Crystal & Symmetry & System & Functional & Remark & Result \\
\hline
heavily doped ZnTe (F-43m) with 1.56% substitution of Te by Br ([Br] = 2.8×10²⁰ cm⁻³) & - & non-SOC calculation, ordered array of charge-neutral dopants, undoped r2SCAN+rVV10 cell parameters & LAK on r²SCAN geometries & not checked against measurements; the sampled k-points may miss some valleys & EF − EC (undoped host with the same number of electrons in jellium) 0.395 eV \\
CHOH adsorbed on the Rh(111) surface with 1.9 preadsorbed acetylacetonate ligands per nm² & - & 1.57 nm² cell, acac: acetylacetonate & rev-vdW-DF2 & this method missed its lab check on clean surfaces; the clean surface's cell may differ in width & change in adsorption energy relative to the clean surface (positive = weaker binding) -0.10 eV \\
monoclinic (P21/c) HfO2 with Ba on 6.25% of the cation sites and Nb on 12.5% of the cation sites & - & stress-free, one quasi-random Hf26Nb4Ba2O64 cell & HSE06 on r²SCAN+rVV10 geometries & not checked against measurements & calculated bandgap energy (counting any defect levels) 4.05 eV \\
shorted FeCAP made of (001)-oriented Pca21 Hf₀.₅Zr₀.₅O₂ and (111)-oriented, tantalum-terminated TaN electrodes & - & 8 cation planes across the film, ordered alloy, misfit taken up by straining the rock-salt TaN, abrupt single-domain approximation, P measured from cubic fluorite, 1/2 O inserted per terminal cation at the top interface, upward polarization & TASK on r²SCAN+rVV10 geometries & not checked against measurements; an electrode reconstructed & out-of-plane electric field in the film (negative when opposite to the polarization) 0.5 MV/cm \\
HfN & Fm-3m & Rh on N's site, rich limits set by the pure elements or spontaneous vacancies, ignoring other compounds & optB86b-vdW on r²SCAN geometries & not checked against measurements & heat of solution of bulk rhodium at the Hf-rich limit 2.75 eV; heat of solution of bulk rhodium at the N-rich limit 4.41 eV \\
gaseous Nb(NtBu)F2 & - & name: (tert-butylimido)difluoroniobium & G0W0@ωB97X-D3(BJ)//ωB97X-D3(BJ) & not checked against measurements & EB of occupied level 19 (numbered from the HOMO, degenerate levels grouped) 26.9 eV; EB of occupied level 20 (numbered from the HOMO, degenerate levels grouped) 34.8 eV; EB of occupied level 21 (numbered from the HOMO, degenerate levels grouped) 35.5 eV \\
V_O near the interface of orthorhombic HfO₂ with its (100) face on amorphous SiO₂ & - & site bonded to 2 Hf and 1 Si, 0.3 Å on the orthorhombic HfO₂ side of interface 2 & hybrid DFT (HSE06) & one site in one model; this method missed its lab check; includes rebonding & vertical -2 → -1 transition level above the valence band maximum of orthorhombic HfO₂ 4.31 eV; lattice relaxation energy following the vertical -2 → -1 transition 1.22 eV; offset ΔQ of the potential energy minima in the configuration coordinate diagram, -1/-2 5.6 amu^½ Å \\
fcc Cu Σ7 (111) twist boundary with Ti & - & occupying Cu lattice sites, 2.58 solutes per nm² & LAK + Landauer transport & the same calculation in r2SCAN missed its lab check on pure metals' clean boundaries; the solute changed the boundary's structure; may not be converged & solute-induced increase in specific grain boundary resistance 0.332 fΩ m²; areal resistance 0.437 fΩ m²; 1 − T̄ (T̄ = mean electron transmission probability) 32.7 %; G/A (Landauer) 0.7495 ×10¹⁵ S/m² \\
thermal ALD of CoSi2 on Co/Si-terminated CoSi2(110) from Co(tmeda)Cl2, then Si2Cl6, then H2 & - & doses: 10 Pa for 2 s then 100 Pa for 10 s then 100 Pa for 10 s, with 5 s purges, tmeda: tetramethylethylenediamine & a mean-field microkinetic model on RPBE//rev-vdW-DF2 (worse than guessing on published processes) & this model missed its lab check; growth from the precursor alone may be false; the model has no sink for the precursor's carbon, so any that stays limits growth; no growth of CoSi2; that may be false, as this functional puts deposition too far uphill & net Co growth per cycle at 400 °C 0.0053 atoms/nm²; net Si growth per cycle at 400 °C -0.0057 atoms/nm² \\
monoclinic HfO₂(001) hydroxylated to 7.6 bridged OH groups/nm² & - & O atom (in MoO2; bonded to Mo) of the adsorbed product of the step O-H* + O-MoO2Cl* → (O)2MoO2* + HCl (earlier: MoO2Cl2 binds at O-H and loses Cl as HCl), at a coverage of 0.95/nm² & r²SCAN+rVV10 & the product may have lower forms & O–Mo bond length 1.68 Å; vertical position with respect to the top non-H surface atom prior to adsorption 2.3 Å \\
Ag at the coincidence interface of Ru(0001) with β-Si3N4(0001) & - & one solute atom per 1.58 nm², matched at 25:3 surface cells, rotated by 30°, Si3N4 strained by 2.6% and 2.6% & DFT (r2SCAN) & this method missed its lab check; an idealized interface, with no sites tried inside the Si3N4; the fracture surfaces are metastable; includes a transfer of charge that parted faces wouldn't have & change in Griffith work of interfacial separation per solute atom (Rice-Wang, negative if embrittling), solute on the Si₃N₄ fracture surface 0.13 eV; ΔW_sep (solute on the Si₃N₄ fracture surface) 0.01 J/m² \\
an extra Mg atom in amorphous Ta3N5 & - & charge +2, mean over cells' lowest sites & DFT (r2SCAN) & this method missed its lab check; a learned potential made the glass & distance from Mg to its nearest neighbor 2.13 Å \\
clean (110)-oriented AlSb surface & - & neutral Ge atom on Al's site, surface supercell of 1.61 nm² & HSE06-D3(BJ)//r²SCAN+rVV10 & r2SCAN+rVV10 missed its lab check & segregation energy from the 6th layer to the outermost layer, negative when segregation is favoured -0.75 eV; segregation energy from the 6th to the 2nd atomic layer, negative if favorable -0.13 eV; segregation energy, 6th atomic layer → 3rd atomic layer (negative = favourable) -0.19 eV; segregation energy from layer 6 to layer 4, negative if favorable -0.01 eV \\
bimolecular oxidative-addition reaction between RhCl₃(g) and GeH₄(g) producing RhH(GeH₃)Cl₃(g) & - & - & ωB97X-D3(BJ) & a ground state's spin is unsure & S(TS) − S(reactants) at 298 K and 1 bar, singlet path, reactants at infinite separation -149.9 J/(mol K); zero-point vibrational energy contribution to the TS enthalpy relative to the separated reactants, singlet path 8.3 kJ/mol \\
alpha-quartz SiO2 & P3221 & interstitial Ir, charge 0, spin 1/2, about C1 symmetry & r²SCAN on HSE06 geometries & - & combined contribution of all iridium atoms to the net spin magnetisation 0.87 electrons; combined contribution of all oxygen atoms to the net spin magnetisation 0.14 electrons; combined contribution of all silicon atoms to the net spin magnetisation -0.01 electrons \\
hydroxylated (0001) slab of hexagonal La₂O₃ (OH coverage: 10.0 nm⁻²) & - & surface O atom (bonded to 2 La, and to Ta of the adsorbate; 0.2 Å above the adsorbate-free surface's top heavy atom) beside the adsorbed product of the step O-H* + TaCl5 → O-TaCl4* + HCl, at a coverage of 0.83/nm² & r²SCAN on r²SCAN+rVV10 geometries & one of several forms of this termination; the surface is metastable, as it has a lower form; the product may have lower forms & ground-state partial charge on O from Bader analysis -1.02 e \\
dissociation of adsorbed NH₃ into NH₂* and H* on Ru(10-15) bearing 1.2 2,3-dimethyl-1,3-butadiene per nm² & - & 1.69 nm² cell, dmbd: 2,3-dimethylbutadiene & harmonic transition-state theory on RPBE//rev-vdW-DF2 & - & log10 of the forward rate constant in s⁻¹ at 200 °C 4.6; log10 of the forward rate constant in s⁻¹ at 300 °C 5.9; log10 of the forward rate constant in s⁻¹ at 400 °C 6.8; log10 kb (s⁻¹ per site, unit coverages) at 300 °C -0.1 \\
amorphous 1:1:4 indium-gallium-zinc oxide & - & Zn atom (bonded to 4 O; to 5 O without the defect; 2.54 Å from the defect) at interstitial H (charge +1; as a hydroxyl; nearest metals Zn at 2.3 Å, Ga at 2.4 Å, Zn at 2.5 Å, Ga at 2.6 Å and Zn at 3.1 Å) & DFT (r2SCAN) & not checked against measurements; a learned potential made the glass; includes a lasting rearrangement of the glass; without the cell's charged background, about 0.2 eV higher per unit of positive charge; with the core hole its sign may differ & Zn 1s binding energy shift in the initial-state approximation, relative to the Zn mean in the pristine film 0.27 eV; initial-state Zn 1s core-level binding energy shift relative to the same atom in the defect-free structure 0.16 eV \\
amorphous In-Ga-Zn oxide (In:Ga:Zn = 5:1:3) & - & In atom (bonded to 5 O; 2.53 Å from the defect) at interstitial H (charge -1; as a hydroxyl; nearest metals In at 2.5 Å, In at 2.6 Å, In at 2.6 Å, Ga at 2.7 Å and Zn at 3.0 Å) & DFT (r2SCAN) & not checked against measurements; a learned potential made the glass; it may ionize in a larger cell; metals trap two of the electrons, and in HSE06 such forms are almost never as stable as charge +1; without the cell's charged background, about 0.2 eV higher per unit of positive charge; with the core hole its sign may differ & In 1s binding energy shift in the initial-state approximation, relative to the In mean in the pristine film 0.04 eV; initial-state In 1s core-level binding energy shift relative to the same atom in the defect-free structure 0.09 eV \\
otherwise H-terminated Si(110) & - & band of the Ge-Si stretch of SiH bonded to two Cl and Ge (one mode per cell) at the reacting site after the step SiH2Cl2(g) → SiHCl2* + H* (at two bonded surface atoms (bare Ge and bare Ge)), simulation cell of 1.3 nm² & r²SCAN+rVV10 & not checked against measurements; the product may have lower forms & infrared intensity per cell for polarization perpendicular to the surface 0.1 km/mol \\
Mg-doped monoclinic Hf₀.₅Zr₀.₅O₂ (P21/c) with Mg on 6.25% of cation sites and charge-compensating vacancies on 3.12% of O sites & - & polar-phase (001) in-plane lattice, ε∥ = +2%, this phase in its lowest-energy epitaxial orientation, single quasirandom Hf₁₅Zr₁₅Mg₂O₆₂ supercell & DFT (r2SCAN) & not checked against measurements & relative energy (polar Pca2_1 film = 0) -86.7 meV per formula unit \\
amorphous oxide of In and Ga in the atomic ratio 1:5 & - & In atom (with a share of the trapped electrons; neighbours O at 2.10, 2.16 and 2.24 Å; nearest metal Ga at 2.64 Å; 1.35 Å from the defect) at an O vacancy (charge 0; the missing O was bonded to 1 In and 2 Ga; nearest metals In at 1.4 Å, Ga at 1.5 Å, Ga at 2.5 Å, In at 3.4 Å and Ga at 3.6 Å) & r²SCAN ΔSCF & not checked against measurements; a learned potential made the glass & XPS chemical shift ΔEb of the In 3d level relative to its mean in the defect-free film 0.02 eV \\
amorphous 1:3:6 indium-gallium-zinc oxide & - & 21 Ga atoms, quenched structure 7, no defects & DFT (r2SCAN) & not checked against measurements; a learned potential made the glass & standard deviation of the initial-state Ga 1s core-level shift across atoms 0.19 eV; minimum initial-state ΔBE(Ga 1s) referenced to the average BE -0.36 eV; largest upward shift of the Ga 1s core-level binding energy from its site-averaged value (initial-state model) 0.33 eV \\
4H-SiC & P63mc & Mg on Si's site next to P on C's site, 4H polytype, charge 0, spin 1/2, on the quasi-cubic site of C and the quasi-cubic site of Si, about Cs symmetry, nucleus: Si with 4 C at 1.85 to 1.89 Å, 1.85 Å from the atom with the most spin, mean of 2 alike & DD-PBE0 on HSE06 geometries & - & Voronoi spin population of the atom 0.002 electrons \\